{"formula": "In/InP(110) (single adatom, bare surface)", "case": "not reacted with the substrate", "xc": "PBEsol", "remark": "the same calculation in r2SCAN+rVV10 missed its lab check", "adsorption energy relative to the isolated gas-phase atom (positive = exothermic) [eV]": 2.13}
{"formula": "lone Ta ad-atom on Pt(111)", "case": "not reacted with the substrate", "xc": "PBEsol", "remark": "the same calculation in r2SCAN+rVV10 missed its lab check", "adsorption energy relative to the isolated gas-phase atom (positive = exothermic) [eV]": 8.72}
{"formula": "single Ni adatom on fully H-passivated 4H-SiC(0001), one H on every outermost Si atom", "case": "surface reactions not excluded", "xc": "r2SCAN+rVV10", "remark": "this method missed its lab check; it reacts with the surface, and a lower structure may well be missing", "adsorption energy relative to the isolated gas-phase atom (positive = exothermic) [eV]": 2.87}
{"formula": "lone Mg adatom on an octahedrally coordinated (1T) HfS₂ monolayer", "case": "not reacted with the substrate", "xc": "rev-vdW-DF2", "remark": "the same calculation in r2SCAN+rVV10 missed its lab check", "adsorption energy relative to the isolated gas-phase atom (positive = exothermic) [eV]": 1.34}
{"formula": "a single Zn adatom on monolayer 1T-PtSe2", "case": "unreacted with the surface", "xc": "r2SCAN+rVV10", "remark": "this method missed its lab check", "adsorption energy relative to the isolated gas-phase atom (positive = exothermic) [eV]": 0.34}
{"formula": "Mg/ZrN(100) (single adatom, bare surface)", "case": "not reacted with the substrate", "xc": "r2SCAN+rVV10", "remark": "this method missed its lab check", "adsorption energy relative to the isolated gas-phase atom (positive = exothermic) [eV]": 1.28}
{"formula": "graphene-supported single W adatom", "case": "not reacted with the substrate", "xc": "r2SCAN+rVV10", "remark": "this method missed its lab check", "adsorption energy relative to the isolated gas-phase atom (positive = exothermic) [eV]": 0.58}
{"formula": "single Ti adatom on β-Si3N4(10-10) with 4.5 NH2 and 4.5 NH per nm²", "case": "not reacted with the substrate", "xc": "PBEsol", "remark": "the same calculation in r2SCAN+rVV10 missed its lab check; may include a change of the surface itself", "adsorption energy relative to the isolated gas-phase atom (positive = exothermic) [eV]": 1.83}
{"formula": "single Re adatom on a WS₂ monolayer", "case": "not reacted with the substrate", "xc": "PBEsol", "remark": "the same calculation in r2SCAN+rVV10 missed its lab check; the intact adatom is only metastable", "adsorption energy relative to the isolated gas-phase atom (positive = exothermic) [eV]": 2.02}
{"formula": "single Au adatom on bare CoSi2(111), ending in a Si-Co-Si trilayer", "case": "not reacted with the substrate", "xc": "RPBE", "remark": "the same calculation in r2SCAN+rVV10 missed its lab check", "adsorption energy relative to the isolated gas-phase atom (positive = exothermic) [eV]": 2.91}